First-principles data

r2SCAN meta-GGA run on Σ27 (115)[1-10] symmetric tilt grain boundary in rock-salt TaC finished: distance from the centre of the largest interstitial void to the nearest atomic nucleus = 2.31 Å
r2SCAN meta-GGA run on (1̄03) twin boundary in monoclinic HfO₂ (remark: a lower structure may exist; may depend on the cell's size) finished: distance from the centre of the largest interstitial void to the nearest atomic nucleus = 2.64 Å
r2SCAN meta-GGA run on the asymmetric 50.1° grain boundary (2 -3 0)/(-2 8 -7) (Σ39) in fcc Ir finished: largest interstitial site radius, center to nearest nucleus = 2.29 Å
r2SCAN meta-GGA run on a fault with a vector of about [0.45 -0.41 0.5], which began as the Al-rich antiphase boundary on (2 1 0) with displacement vector 1/2[1 -1 1] in CsCl-type RuAl (remark: it slid to another displacement vector as it relaxed) finished: largest interstitial site radius, center to nearest nucleus = 1.77 Å
r2SCAN meta-GGA run on [1̄11] symmetric tilt GB Σ13(431) of bcc-Nb (remark: may depend on the cell's size) finished: distance from the centre of the largest interstitial void to the nearest atomic nucleus = 2.06 Å
r2SCAN meta-GGA run on Σ83 (735)[11-2] symmetric tilt grain boundary in fluorite CoSi2 (remark: may include another fault beside the boundary; a lower structure may exist; may depend on the cell's size) finished: distance from the centre of the largest interstitial void to the nearest atomic nucleus = 2.34 Å
r2SCAN meta-GGA run on Σ21 (4-21)[11-2] symmetric tilt grain boundary in bcc Mo finished: distance from the centre of the largest interstitial void to the nearest atomic nucleus = 2.22 Å
r2SCAN meta-GGA run on Σ25 (534)[112̄] symmetric tilt CSL boundary in FCC copper finished: distance from the centre of the largest interstitial void to the nearest atomic nucleus = 2.06 Å
r2SCAN meta-GGA run on Σ9 (221)[1-10] symmetric tilt grain boundary in CsCl-type RhAl finished: distance from the centre of the largest interstitial void to the nearest atomic nucleus = 1.95 Å
r2SCAN meta-GGA run on the (20-21)[1-210] symmetric tilt grain boundary in hcp Zr (remark: r2SCAN puts another bulk phase lower) finished: distance from the centre of the largest interstitial void to the nearest atomic nucleus = 2.25 Å
r2SCAN meta-GGA run on (426̄3) twin interface in Ru (hcp) finished: distance from the centre of the largest interstitial void to the nearest atomic nucleus = 2.19 Å
r2SCAN meta-GGA run on asymmetric Σ3 [11̄0] tilt boundary in NaCl-type TiC with (551̄) of one grain facing (117) of the other finished: distance from the centre of the largest interstitial void to the nearest atomic nucleus = 2.06 Å
r2SCAN meta-GGA run on the Σ83 (119)[1-10] symmetric tilt grain boundary in rock-salt TiN finished: distance from the centre of the largest interstitial void to the nearest atomic nucleus = 3.16 Å
r2SCAN meta-GGA run on asymmetric 35.4° grain boundary (1 -4 1)/(-11 -4 5) (Σ27) in bcc W finished: largest interstitial site radius, center to nearest nucleus = 2.11 Å
r2SCAN meta-GGA run on (112̄2) symmetric tilt boundary about the [11̄00] axis in hexagonal close-packed Os finished: distance from the centre of the largest interstitial void to the nearest atomic nucleus = 2.06 Å
r2SCAN meta-GGA run on the asymmetric 61.9° grain boundary (1 -5 5)/(-7 -1 1) (Σ17) in L12 Al3Sc (remark: may depend on the cell's size) finished: largest interstitial site radius, center to nearest nucleus = 2.39 Å
r2SCAN meta-GGA run on Σ41 (540)[001] symmetric tilt grain boundary in fcc Au (remark: may depend on the cell's size) finished: distance from the centre of the largest interstitial void to the nearest atomic nucleus = 2.29 Å
r2SCAN meta-GGA run on the (31-44) twin boundary in WC-type TaN (remark: a lower structure may exist) finished: distance from the centre of the largest interstitial void to the nearest atomic nucleus = 2.10 Å
r2SCAN meta-GGA run on the antiphase boundary on (0 1 1) with displacement vector 1/2[1 0 0] in fluorite PtAl2 finished: largest interstitial site radius, center to nearest nucleus = 2.57 Å
r2SCAN meta-GGA run on CSL Σ3 asymmetric tilt grain boundary (441)/(225), common axis [11̄0], in fcc silver finished: distance from the centre of the largest interstitial void to the nearest atomic nucleus = 2.18 Å
r2SCAN meta-GGA run on the antiphase boundary on (0 1 1) with displacement vector 1/2[1 0 0] in fluorite AuAl2 finished: largest interstitial site radius, center to nearest nucleus = 2.61 Å
r2SCAN meta-GGA run on the Σ97 (978)[11-2] symmetric tilt grain boundary in bcc Ta (remark: may depend on the cell's size) finished: distance from the centre of the largest interstitial void to the nearest atomic nucleus = 2.14 Å
r2SCAN meta-GGA run on (1 0 0) antiphase boundary with Al excess and displacement vector 1/2[1 1̄ 1] in CsCl-structured IrAl finished: largest interstitial site radius, center to nearest nucleus = 1.71 Å
r2SCAN meta-GGA run on 82° asymmetrical (1̄ 3 2̄)//(1̄ 0 1) grain boundary in TiSi₂ (C54), with a the shortest axis and c the longest (remark: a lower structure may exist) finished: largest interstitial site radius, center to nearest nucleus = 2.03 Å